First-principles data

Ag2SiS3 in P21/c by an independent-particle absorption spectrum (r2SCAN+rVV10, shifted to HSE06's gap) => calculated energy of the absorption threshold above the fundamental gap 0.40 eV, optical birefringence at 589 nm 0.063, refractive index n (λ = 589 nm) 2.56
NaSbS2 in C2/m by an independent-particle absorption spectrum (r2SCAN, shifted to HSE06's gap) => calculated energy of the absorption threshold above the fundamental gap 0.00 eV, optical birefringence at 589 nm 1.414